First-principles data

OH-terminated amorphous HfO2 (6.7 OH nm⁻²), reaction OH* + SiMe3(NHSiMe3) → hmds* + H2O (SiMe3(NHSiMe3) = hexamethyldisilazane), supercell area of 1.19 nm² / rev-vdW-DF2//r2SCAN+rVV10 (remark: r2SCAN+rVV10 missed its lab check on barriers; one patch of a glass that a learned potential made) / activation barrier (from the adsorbed state): 1.10 eV / transition-state energy (relative to the separated reactants): 0.17 eV
a-Si4O5N2, one H2O molecule / r2SCAN+rVV10 (remark: not checked against measurements; a learned potential made the glass; for the intact gas, which may also react with the glass; in some cells a lower path may be missing, or the top is approximate, as no saddle converged) / barrier to permeation (highest point of the easiest path through the glass, relative to the free gas, median over 5 cells): 0.66 eV / barrier to permeation with zero-point energy (highest point of the easiest path through the glass, relative to the free gas, median over 5 cells): 0.79 eV / barrier to diffusion (highest point of the easiest path through the glass, relative to the lowest site, median over 5 cells): 1.30 eV / barrier to diffusion with zero-point energy (highest point of the easiest path through the glass, relative to the lowest site, median over 5 cells): 1.30 eV